Computed values

We ran PBE+D3(BJ) on HfZr2S6 (C2/m) and found that its bulk elastic modulus is 40 GPa.
We ran HSE06@PBE on Au2O3(010) (Fdd2) (t_film = 9.6 Å) and found that its E_vac − E_VBM is 7.48 eV.
We ran DFT-PBEsol on InGaNAs (P3m1) and found that its heat of formation is 0.17 eV/atom.
We ran DFT-PBE on TaVO5(100) (Pmn21) (t_film = 3.8 Å) and found that its mean distance to the closest neighbouring atom is 1.760 angstrom, its film thickness measured between the outermost atomic centers is 2.662 angstrom and its smallest interatomic separation is 1.621 angstrom.
When a two-dimensional crystal of BiScSTe2 (R3m) (1-layer) is calculated with PBE+D3(BJ) (remark: doubtful), the conduction band minimum below the vacuum level is 4.86 eV.
We ran DFT-PBE on TaSnSe4 (P2/m) (remark: doubtful: it includes the strain energy of another functional's geometry) and found that its heat of formation is -0.53 eV/atom.
When BN (P-6m2) is calculated with r2SCAN+rVV10, the average electron effective mass is 0.79 m_0.
When the (010) surface of PdNiGeSi (Pmc21) (12.1 Å film) is calculated with DFT-PBE, the surface energy γ is 1.41 J/m2.